{"compound": "Ge2 N8 Si3 Sn1", "space_group": "Pm, no. 6", "method": "MACE-MPA-0 (machine-learned potential)", "remark": "without LO-TO splitting", "highest zone-center phonon frequency [cm⁻¹]": 946}
{"compound": "Al1 N2 Sc1", "space_group": "P4/mmm, no. 123", "system": "+1.5% (100) biaxial strain", "method": "DFT (PBE)", "remark": "without LO-TO splitting", "highest zone-center phonon frequency [cm⁻¹]": 584}